Computed values

Compound; Symmetry; Case; Method; Remark; Result
CHCCHCO on the mixed aluminum/ruthenium-terminated RuAl (110) surface; -; -; rev-vdW-DF2; -; "d(C_ads–Ru_surf), shortest 2.04 Å; d(C_ads–Al_surf), shortest 2.21 Å; d(O_ads–Al_surf), shortest 1.90 Å; longest C-H bond length in the adsorbate 1.10 Å; longest C-C bond length in the adsorbate 1.43 Å; d(C–O) in the adsorbate 1.34 Å"
amorphous In-Ga-Zn oxide (In:Ga:Zn = 2:3:1); -; "Ga atom (with a share of the trapped electrons; neighbours O at 1.85, 1.90 and 1.93 Å; nearest metal Ga at 2.44 Å; 1.69 Å from the defect) at an O vacancy (charge 0; the missing O was bonded to 1 In and 2 Ga; nearest metals Ga at 1.7 Å, Ga at 1.8 Å, In at 2.6 Å, In at 3.2 Å and Zn at 3.5 Å)"; HSE06 ΔSCF on r2SCAN geometries; "not checked against measurements; a learned potential made the glass"; Ga 2p core-level shift (CLS) from the mean Ga binding energy in the pristine film -0.16 eV
α-Al2O3; R-3c; C on Al's site next to Y on Al's site, charge 0, spin 1/2, about C1 symmetry, nucleus: O with 1 C at 1.39 Å and 3 Al at 1.99 to 2.20 Å, 1.39 Å from the atom with the most spin; PBEsol on HSE06 geometries; -; "isotropic part of the ¹⁷O hyperfine tensor -12.7 MHz; ¹⁷O anisotropic HFCC A_aniso (A∥ = A_iso + 2A_aniso) -13.4 MHz; ¹⁷O quadrupole coupling constant -8.51 MHz; atomic spin population (Voronoi partitioning) 0.074 electrons"
Ge(100)-(2×1), with one H on each dimer atom, after adsorbing 18.8 O per nm²; -; reaction H2O(g) → O(surface) + H2(g), 1.28 nm² cell; rev-vdW-DF2//r2SCAN+rVV10; "r2SCAN+rVV10 missed its lab check on metals; a rebuilt layer, which a real surface needn't reach"; mean reaction energy between zero coverage and this coverage -0.15 eV